An O atom (bonded to 1 In, 2 Ga and 1 Zn; 2.64 Å from the defect) at an O vacancy holding one H (charge -1; as H on metal; the missing O was bonded to 2 Ga and 2 Zn; nearest metals Zn at 1.3 Å, Zn at 1.6 Å, Ga at 2.3 Å, In at 2.8 Å and Ga at 3.2 Å) in a-InGaZnO4 model prepared by cooling at 3 K/ps was studied in r2SCAN (remark: such values missed their lab check; a learned potential made the glass; it may ionize in a larger cell; metals trap two of the electrons, and in HSE06 such forms are almost never as stable as charge +1), where its quadrupole coupling C_Q of ¹⁷O equals 3.58 MHz and its field-gradient asymmetry η equals 0.61.